1. Si, iron interstitial defect, charge +1, spin 3/2, about C3v symmetry, nucleus: Si with 4 Si at 2.36 to 2.42 Å and 1 Fe at 2.70 Å, 2.7 Å from the atom with the most spin, mean of 3 alike: HSE06 hybrid DFT (remark: the isotropic part lacks core polarization) smallest-magnitude principal value of the ²⁹Si hyperfine tensor -4.56 MHz, middle principal silicon-29 HFC value by magnitude -5.32 MHz, largest-magnitude principal component of A(²⁹Si) -8.13 MHz
2. 4H-SiC (No. 186), nitrogen–vacancy complex (N_C–v_Si), 4H polytype, charge 0, spin 3/2, on the hexagonal site of C and the quasi-cubic site of Si, about Cs symmetry, nucleus: Si with 4 C at 1.84 to 1.89 Å, 1.84 Å from the atom with the most spin, mean of 3 alike: HSE06 hybrid DFT (remark: a state with opposed spins is lower; not HSE06's ground state; the isotropic part lacks core polarization) smallest-magnitude principal value of the ²⁹Si hyperfine tensor 10.7 MHz, middle principal silicon-29 HFC value by magnitude 10.9 MHz, largest-magnitude principal component of A(²⁹Si) 11.2 MHz